1. Ti2Fe(001) surface (I4/mmm), 9.4-Å-thick slab: GGA-PBEsol work function 3.9 eV
2. ordered Ba0.5Sr0.5Zn (R3m): GGA-PBEsol lattice constant a 4.525 Å, lattice constant c 23.69 Å
3. AgH4WNS4 (I-4), As at the N position, on 1 of 4 sublattice sites: rev-vdW-DF2 median energy of the optical transitions 4.531 eV
4. Mo3Ag (Cmmm): GGA-PBEsol (remark: without LO-TO splitting) highest zone-center phonon frequency 254 cm⁻¹
5. Ta3Te4 (P63/m): r²SCAN volume 26 Å³ per atom
6. Ti2RhCuAl8 (P4/mmm), Si substituting for Al (next to 5 Al, 2 Rh and 2 Ti), 1 in 16: BLYP (remark: doubtful: it includes the strain energy of another functional's geometry) substitution energy 0.2 eV
7. wolframite-type NiMoO4 (P2/c), Ir at the Ni position, on 1 of 4 sublattice sites: r²SCAN (remark: not the ground state) net spin moment of the cell 5 μB, largest spin moment on one atom 1.610 μB
8. TiMnTe4 (P-3m1), P at the Te position (next to 3 Ti), on 1 of 16 sublattice sites: HSEsol net spin moment of the cell 12.47 μB, largest spin moment on one atom 3.978 μB
9. ordered Sn0.2Si0.8C (R3m): r²SCAN lattice constant a 3.175 Å, lattice constant c 39.22 Å
10. HfW2RuO8 (Cmm2), (010) surface, 10.3 Å film: r2SCAN+rVV10 surface energy 1.4 J/m²
11. In6AlAs2Sb5 (Cm), neutral In vacancy (site 3 of 6), 42-atom cell: rev-vdW-DF2 (remark: doubtful: the moment doesn't fit the electron count, so bands are partly filled on this k-mesh) net spin moment of the cell 0.554 μB, largest spin moment on one atom 0.042 μB
12. Sr4HgPb2 (R-3m), Sc at the Sr position (7-fold site), on 1 of 16 sublattice sites: r2SCAN+rVV10 substitution energy 1.4 eV